Computed values

Zr2VH6 (I4/mmm, #139) by r2SCAN meta-GGA → E_f -0.50 eV/atom
TiNiGa (P63/mmc, #194) by r2SCAN meta-GGA → E_f -0.55 eV/atom
RbCoSn3 (P63/mmc, #194) by r²SCAN+rVV10 → E_f -0.06 eV/atom
CaIn2As2 (P63/mmc, #194) by r2SCAN meta-GGA → E_f -0.78 eV/atom